DFT results

## AlN in the NaCl (B1) structure containing 16.7% lithium and 16.7% tantalum on the metal sites, fully relaxed Al32Li8Ta8N48 supercell, one special quasi-random structure
HSE06 on r²SCAN+rVV10 geometries results
remark: the same calculation in r2SCAN+rVV10 missed its lab check
energy relative to the wurtzite phase: -15.8 meV per formula unit

## zinc blende AlN with Mg on 25% of the cation sites and V on 12.5% of the cation sites, stress-free, one quasi-random Al30Mg12V6N48 cell
LDA results
remark: not checked against measurements
energy relative to the wurtzite phase: 59.4 meV per formula unit

## zinc-blende ZnO doped with 4.17% Li on the cation sublattice and compensated by 2.08% vacancies on the O sublattice, fully relaxed Zn46Li2O47 supercell, one special quasi-random structure
PBEsol results
remark: not checked against measurements
energy relative to the wurtzite phase: 14.1 meV per formula unit

## AlN in the NaCl (B1) structure containing 4.17% indium and 4.17% gadolinium on the metal sites, fully relaxed Al44In2Gd2N48 supercell, one special quasi-random structure
HSE06 on r²SCAN+rVV10 geometries results
remark: the same calculation in r2SCAN+rVV10 missed its lab check
energy relative to the wurtzite phase: 386.0 meV per formula unit

## rock salt AlN with Si on 4.17% of the cation sites and C on 4.17% of the anion sites, stress-free, one quasi-random Al46Si2C2N46 cell
r2SCAN results
remark: the same calculation in r2SCAN+rVV10 missed its lab check
energy relative to the wurtzite phase: 396.4 meV per formula unit

## strontium and hafnium co-doped zinc blende AlN, 8.33 at.% Sr and 8.33 at.% Hf on the cation sublattice, fully relaxed Al40Sr4Hf4N48 supercell, one special quasi-random structure
HSE06 on r²SCAN+rVV10 geometries results
remark: not checked against measurements
energy relative to the wurtzite phase: 56.1 meV per formula unit

## rock salt-type ZnS:Mg (41.7% of cations), fully relaxed Zn28Mg20S48 supercell, one special quasi-random structure
PBEsol results
remark: the same calculation in r2SCAN+rVV10 missed its lab check
energy relative to the wurtzite phase: 255.6 meV per formula unit

## layered hexagonal GaN co-doped with 12.5 cat% Sr and 12.5 cat% Ge, held flat, fully relaxed Ga36Sr6Ge6N48 supercell, one special quasi-random structure
PBEsol results
remark: not checked against measurements
energy relative to the wurtzite phase: 401.2 meV per formula unit